Calculated properties

crystal; space group; method; √⟨v_F²⟩ [10⁵ m/s]; ħω_p,a [eV]; unscreened plasma frequency along b [eV]; plasma frequency for light polarized along c [eV]
Sc2CuAl3; R-3m; r²SCAN; 4.82; 4.64; 4.64; 5.10
Hf2OsAl3; P63/mmc; r²SCAN; 3.08; 2.18; 2.18; 4.25